DFT results

We ran PET-OMat-S (machine-learned potential) on cubic CoPdSi (F-43m) and found that its cell volume per atom is 13.9 A^3/atom. When tetragonal Sr2HfNbO6 (P4/mmm) is calculated with DFT-PBEsol, the cell volume per atom is 13.4 A^3/atom. When tetragonal MnAu2 (I4/mmm) (5 GPa) is calculated with DFT-PBE, the cell volume per atom is 16.3 A^3/atom. We ran DFT-PBE on tetragonal Rh2Ni3Al10 (P4/mmm) (biaxially strained by +3% in the (001) plane) and found that its cell volume per atom is 16.8 A^3/atom.